[r2SCAN+rVV10//rev-vdW-DF2] solid CH3NOSi (SMILES O=C=N[SiH3]), 4 formula units per primitive unit cell of the Pnma molecular crystal (remark: the same calculation in rev-vdW-DF2 missed its lab check on differences between like compounds): static sublimation energy (no vibrations) = 50.9 kJ/mol, sublimation enthalpy at 298 K = 44.8 kJ/mol
[r2SCAN-D4//rev-vdW-DF2] the sublimation Ga2(C5H8N3)2(Me)4(s) → Ga2(C5H8N3)2(Me)4(g) (C5H8N3 has SMILES C1CN2CC[N-]C2=N1), molecular crystal, space group P-1, 2 formula units per primitive cell, hypothetical packing copied from the Al analogue, an ordered model of a disordered crystal (remark: the same calculation in rev-vdW-DF2 missed its lab check on differences between like compounds): static sublimation energy (no vibrations) = 138.2 kJ/mol, sublimation enthalpy at 298 K (estimated as the static energy minus 2RT) = 133.2 kJ/mol, D4 dispersion part of the static sublimation energy = 90.6 kJ/mol
[r2SCAN+rVV10//rev-vdW-DF2] solid Zr(C14H24N)(C7H7) (C14H24N has SMILES Cc1c(C(C)(C)C)[n-]c(C(C)(C)C)c1C, C7H7 has SMILES C1=CC=C[CH-]C=C1), molecular lattice, space group P212121, primitive-cell Z = 4 (remark: the same calculation in rev-vdW-DF2 missed its lab check on differences between like compounds): static sublimation energy (no vibrations) = 132.1 kJ/mol, sublimation enthalpy at 298 K (estimated as the static energy minus 2RT) = 127.2 kJ/mol
[PBE0-D4//rev-vdW-DF2] solid Cr(hfac)3, molecular solid, space group: P21/c, formula units per primitive cell: 4 (remark: the same calculation in rev-vdW-DF2 missed its lab check on differences between like compounds): static sublimation energy (no vibrations) = 106.1 kJ/mol, sublimation enthalpy at 298 K (estimated as the static energy minus 2RT) = 101.1 kJ/mol, D4 dispersion part of the static sublimation energy = 127.5 kJ/mol
[rev-vdW-DF2] sublimation 1/2 Zn2(C6H14NO)2(Et)2(s) → ZnC8H19NO(g) (C6H14NO has SMILES CC([O-])CCN(C)C), molecular solid, space group: P-1, formula units per primitive cell: 2 (remark: this method missed its lab check on differences between like compounds; the volume may be wrong, to judge by measurements; this functional's sublimation energies depend on the pseudopotentials): static sublimation energy (no vibrations) = 146.5 kJ/mol, sublimation enthalpy at 298 K = 142.4 kJ/mol
[r2SCAN+rVV10//rev-vdW-DF2] solid C5H10Si (SMILES C#C[Si](C)(C)C), molecular lattice, space group P21, primitive-cell Z = 6 (remark: the same calculation in rev-vdW-DF2 missed its lab check on differences between like compounds): static sublimation energy (no vibrations) = 51.1 kJ/mol, sublimation enthalpy at 298 K = 47.0 kJ/mol
[r2SCAN+rVV10//rev-vdW-DF2] solid MgNb2(C2H6O)2(OEt)12 (C2H6O has SMILES CCO), molecular crystal, space group P-1, 1 formula unit per primitive cell, an ordered model of a disordered crystal (remark: the same calculation in rev-vdW-DF2 missed its lab check on differences between like compounds): static sublimation energy (no vibrations) = 184.6 kJ/mol, sublimation enthalpy at 298 K (estimated as the static energy minus 2RT) = 179.7 kJ/mol
[r2SCAN+rVV10//rev-vdW-DF2] solid Ru(C12H27P)2(C3H5O3)2(CO)2 (C12H27P has SMILES CCCCP(CCCC)CCCC, C3H5O3 has SMILES COCC(=O)[O-]), molecular crystal, space group C2/c, 2 formula units per primitive cell (remark: the same calculation in rev-vdW-DF2 missed its lab check on differences between like compounds): static sublimation energy (no vibrations) = 231.5 kJ/mol, sublimation enthalpy at 298 K (estimated as the static energy minus 2RT) = 226.5 kJ/mol
[PBE0-D4//rev-vdW-DF2] sublimation Al2(C2H7N2)2(Me)4(s) → Al2(C2H7N2)2(Me)4(g) (C2H7N2 has SMILES CN(C)[NH-]), hypothetical molecular crystal isostructural with the Ga analogue, space group P-1, 1 f.u. per primitive cell (remark: the same calculation in rev-vdW-DF2 missed its lab check on differences between like compounds): static sublimation energy (no vibrations) = 90.9 kJ/mol, sublimation enthalpy at 298 K = 85.2 kJ/mol, D4 dispersion part of the static sublimation energy = 91.7 kJ/mol
[r2SCAN-D4//rev-vdW-DF2] solid In2(C4H10N2O2)(iPr)4 (C4H10N2O2 has SMILES CN([O-])CCN(C)[O-]), molecular crystal, space group P-1, Z = 2 in the primitive cell, hypothetical structure based on the Ga analogue (remark: the same calculation in rev-vdW-DF2 missed its lab check on differences between like compounds; the real compound may be bridged, and far less volatile): static sublimation energy (no vibrations) = 121.2 kJ/mol, sublimation enthalpy at 298 K (estimated as the static energy minus 2RT) = 116.3 kJ/mol, D4 dispersion part of the static sublimation energy = 78.6 kJ/mol
[r2SCAN+rVV10//rev-vdW-DF2] sublimation 1/2 Ti2(C10H15N)2(NMe2)4(s) → TiC14H27N3(g) (C10H15N has SMILES [N-2]C12CC3CC(CC(C3)C1)C2), molecular solid, space group: P21/c, formula units per primitive cell: 2 (remark: the same calculation in rev-vdW-DF2 missed its lab check on differences between like compounds): static sublimation energy (no vibrations) = 309.8 kJ/mol, sublimation enthalpy at 298 K (estimated as the static energy minus 2RT) = 304.9 kJ/mol
[rev-vdW-DF2] solid Ti(C5H4tBu)2Cl2, molecular lattice, space group P21, primitive-cell Z = 2 (remark: this method missed its lab check on differences between like compounds; this functional's sublimation energies depend on the pseudopotentials): static sublimation energy (no vibrations) = 146.1 kJ/mol, sublimation enthalpy at 298 K (estimated as the static energy minus 2RT) = 141.2 kJ/mol, energy to separate the crystal into unrelaxed molecules = 150.8 kJ/mol, energy change of a free molecule on relaxing from its shape in the crystal = -4.7 kJ/mol
[PBE0-D4//rev-vdW-DF2] solid In(C5H6ClO2)3 (C5H6ClO2 has SMILES CC(=O)C(Cl)=C(C)[O-]), molecular crystal, space group C2/c, 2 formula units per primitive cell, hypothetical packing copied from the Fe analogue (remark: the same calculation in rev-vdW-DF2 missed its lab check on differences between like compounds): static sublimation energy (no vibrations) = 139.6 kJ/mol, sublimation enthalpy at 298 K (estimated as the static energy minus 2RT) = 134.7 kJ/mol, D4 dispersion part of the static sublimation energy = 160.6 kJ/mol
[r2SCAN+rVV10//rev-vdW-DF2] sublimation 1/8 Li8(OtBu)8(s) → LiC4H9O(g), molecular crystal, space group I-4, Z = 1 in the primitive cell (remark: the same calculation in rev-vdW-DF2 missed its lab check on differences between like compounds; the crystal's structure is less sure, from a coarse mesh): static sublimation energy (no vibrations) = 224.6 kJ/mol, sublimation enthalpy at 298 K = 219.7 kJ/mol
[r2SCAN-D4//rev-vdW-DF2] solid In(hfac)3, molecular crystal, space group P21/c, 4 formula units per primitive cell, hypothetical packing copied from the Cr analogue (remark: the same calculation in rev-vdW-DF2 missed its lab check on differences between like compounds): static sublimation energy (no vibrations) = 124.7 kJ/mol, sublimation enthalpy at 298 K (estimated as the static energy minus 2RT) = 119.7 kJ/mol, D4 dispersion part of the static sublimation energy = 78.3 kJ/mol
[PBE0-D4//rev-vdW-DF2] the sublimation 1/2 Cu2(C7H12N3)2(s) → CuC7H12N3(g) (C7H12N3 has SMILES C1CN=C2[N-]CCCN2C1), molecular crystal, space group P21/c, 2 formula units per primitive cell (remark: the same calculation in rev-vdW-DF2 missed its lab check on differences between like compounds): static sublimation energy (no vibrations) = 297.6 kJ/mol, sublimation enthalpy at 298 K = 291.2 kJ/mol
[r2SCAN-D4//rev-vdW-DF2] solid Ga(acac)(Me)2, molecular crystal, space group P-1, 2 formula units per primitive cell, hypothetical packing copied from the In analogue (remark: the same calculation in rev-vdW-DF2 missed its lab check on differences between like compounds): static sublimation energy (no vibrations) = 78.7 kJ/mol, sublimation enthalpy at 298 K = 73.0 kJ/mol, D4 dispersion part of the static sublimation energy = 47.4 kJ/mol
[PBE0-D4//rev-vdW-DF2] sublimation Cu2(iPr-guan)2(s) → Cu2(iPr-guan)2(g), molecular lattice, space group C2221, primitive-cell Z = 2 (remark: the same calculation in rev-vdW-DF2 missed its lab check on differences between like compounds): static sublimation energy (no vibrations) = 112.5 kJ/mol, sublimation enthalpy at 298 K = 109.0 kJ/mol, D4 dispersion part of the static sublimation energy = 135.3 kJ/mol
[r2SCAN-D4//rev-vdW-DF2] sublimation Al2(StBu)6(s) → Al2(StBu)6(g), molecular crystal, space group P-1, 1 formula unit per primitive cell, an ordered model of a disordered crystal (remark: the same calculation in rev-vdW-DF2 missed its lab check on differences between like compounds): static sublimation energy (no vibrations) = 154.2 kJ/mol, sublimation enthalpy at 298 K (estimated as the static energy minus 2RT) = 149.2 kJ/mol, D4 dispersion part of the static sublimation energy = 112.2 kJ/mol
[rev-vdW-DF2] crystalline Ga(C4H11N)H3 (C4H11N SMILES: CC(C)(C)N), 4 formula units per primitive unit cell of the Pnma molecular crystal (remark: this method missed its lab check on differences between like compounds; this functional's sublimation energies depend on the pseudopotentials): static sublimation energy (no vibrations) = 82.8 kJ/mol, sublimation enthalpy at 298 K (estimated as the static energy minus 2RT) = 77.9 kJ/mol, energy to separate the crystal into unrelaxed molecules = 88.3 kJ/mol, energy change of a free molecule on relaxing from its shape in the crystal = -5.4 kJ/mol
[r2SCAN+rVV10//rev-vdW-DF2] sublimation 1/2 In2(C6H9F3NO)2(Me)4(s) → InC8F3H15NO(g) (C6H9F3NO has SMILES CC(C)(C)N=C([O-])C(F)(F)F), ordered model of a disordered molecular solid, space group P21/c, 2 formula units in the primitive cell, assumed isostructural with the aluminum analog (remark: the same calculation in rev-vdW-DF2 missed its lab check on differences between like compounds): static sublimation energy (no vibrations) = 118.9 kJ/mol, sublimation enthalpy at 298 K (estimated as the static energy minus 2RT) = 113.9 kJ/mol
[r2SCAN-D4//rev-vdW-DF2] sublimation Al2(C4H7O3)2(Me)4(s) → Al2(C4H7O3)2(Me)4(g) (C4H7O3 has SMILES COC(=O)C(C)[O-]), molecular crystal, space group P21/c, Z = 2 in the primitive cell, hypothetical structure based on the Ga analogue (remark: the same calculation in rev-vdW-DF2 missed its lab check on differences between like compounds): static sublimation energy (no vibrations) = 139.5 kJ/mol, sublimation enthalpy at 298 K = 132.6 kJ/mol, D4 dispersion part of the static sublimation energy = 74.5 kJ/mol
[PBE0-D4//rev-vdW-DF2] solid Co(C14H24N2)(C5H5) (C14H24N2 has SMILES C(C=NC1CCCCC1)=NC1CCCCC1), molecular solid, space group: P-1, formula units per primitive cell: 2 (remark: the same calculation in rev-vdW-DF2 missed its lab check on differences between like compounds): static sublimation energy (no vibrations) = 117.4 kJ/mol, sublimation enthalpy at 298 K = 113.3 kJ/mol, D4 dispersion part of the static sublimation energy = 134.7 kJ/mol
[PBE0-D4//rev-vdW-DF2] sublimation Al2(C12H27O4Si)2(Me)4(s) → Al2(C12H27O4Si)2(Me)4(g) (C12H27O4Si has SMILES CC(C)(C)O[Si]([O-])(OC(C)(C)C)OC(C)(C)C), molecular crystal, space group Pnn2, 2 formula units per primitive cell (remark: the same calculation in rev-vdW-DF2 missed its lab check on differences between like compounds): static sublimation energy (no vibrations) = 131.9 kJ/mol, sublimation enthalpy at 298 K (estimated as the static energy minus 2RT) = 127.0 kJ/mol, D4 dispersion part of the static sublimation energy = 158.3 kJ/mol
[rev-vdW-DF2] sublimation Al2(tBu)2(NEtMe)2Cl2(s) → Al2(tBu)2(NEtMe)2Cl2(g), molecular solid, space group: P-421c, formula units per primitive cell: 4 (remark: this method missed its lab check on differences between like compounds; this functional's sublimation energies depend on the pseudopotentials): static sublimation energy (no vibrations) = 126.5 kJ/mol, sublimation enthalpy at 298 K (estimated as the static energy minus 2RT) = 121.6 kJ/mol, energy to separate the crystal into unrelaxed molecules = 128.7 kJ/mol, energy change of a free molecule on relaxing from its shape in the crystal = -2.2 kJ/mol
[r2SCAN-D4//rev-vdW-DF2] solid Ir(hfac)(C2H4)2, molecular crystal, space group Pnma, 4 formula units per primitive cell, hypothetical packing copied from the Rh analogue (remark: the same calculation in rev-vdW-DF2 missed its lab check on differences between like compounds): static sublimation energy (no vibrations) = 92.2 kJ/mol, sublimation enthalpy at 298 K (estimated as the static energy minus 2RT) = 87.2 kJ/mol, D4 dispersion part of the static sublimation energy = 56.9 kJ/mol
[r2SCAN+rVV10//rev-vdW-DF2] solid Rh(cod)(C5H5), molecular crystal, space group P21/c, Z = 4 in the primitive cell, hypothetical structure based on the Co analogue (remark: the same calculation in rev-vdW-DF2 missed its lab check on differences between like compounds): static sublimation energy (no vibrations) = 109.2 kJ/mol, sublimation enthalpy at 298 K = 103.7 kJ/mol
[rev-vdW-DF2] the sublimation Nb2Br10(s) → Nb2Br10(g), molecular crystal, space group P-1, 1 formula unit per primitive cell (remark: this method missed its lab check on differences between like compounds; this functional's sublimation energies depend on the pseudopotentials): static sublimation energy (no vibrations) = 155.8 kJ/mol, sublimation enthalpy at 298 K = 150.8 kJ/mol, energy to separate the crystal into unrelaxed molecules = 156.3 kJ/mol, energy change of a free molecule on relaxing from its shape in the crystal = -0.6 kJ/mol
[PBE0-D4//rev-vdW-DF2] solid Ga(PMe3)Cl3, molecular crystal, space group P21/m, Z = 2 in the primitive cell, hypothetical structure based on the Al analogue (remark: the same calculation in rev-vdW-DF2 missed its lab check on differences between like compounds): static sublimation energy (no vibrations) = 123.2 kJ/mol, sublimation enthalpy at 298 K = 118.4 kJ/mol, D4 dispersion part of the static sublimation energy = 87.2 kJ/mol
[PBE0-D4//rev-vdW-DF2] solid C15H30N3S6Sb (SMILES CCN(CC)C(=S)[S][Sb]([S]C(=S)N(CC)CC)[S]C(=S)N(CC)CC), molecular crystal, SG P21/c, 4 f.u./primitive cell, disordered structure treated as ordered (remark: the same calculation in rev-vdW-DF2 missed its lab check on differences between like compounds): static sublimation energy (no vibrations) = 180.8 kJ/mol, sublimation enthalpy at 298 K (estimated as the static energy minus 2RT) = 175.9 kJ/mol, D4 dispersion part of the static sublimation energy = 189.8 kJ/mol
[rev-vdW-DF2] solid Zn(C8H11N2)(Et) (C8H11N2 has SMILES CC(C)N=Cc1ccc[n-]1), molecular solid, space group: P21/c, formula units per primitive cell: 4 (remark: this method missed its lab check on differences between like compounds; this functional's sublimation energies depend on the pseudopotentials): static sublimation energy (no vibrations) = 105.1 kJ/mol, sublimation enthalpy at 298 K (estimated as the static energy minus 2RT) = 100.1 kJ/mol, energy to separate the crystal into unrelaxed molecules = 116.8 kJ/mol, energy change of a free molecule on relaxing from its shape in the crystal = -11.7 kJ/mol
[PBE0-D4//rev-vdW-DF2] sublimation Al2(C6H11O)2Cl4(s) → Al2(C6H11O)2Cl4(g) (C6H11O has SMILES [O-]C1CCCCC1), molecular crystal, space group P-1, Z = 1 in the primitive cell (remark: the same calculation in rev-vdW-DF2 missed its lab check on differences between like compounds): static sublimation energy (no vibrations) = 126.4 kJ/mol, sublimation enthalpy at 298 K = 122.8 kJ/mol, D4 dispersion part of the static sublimation energy = 139.3 kJ/mol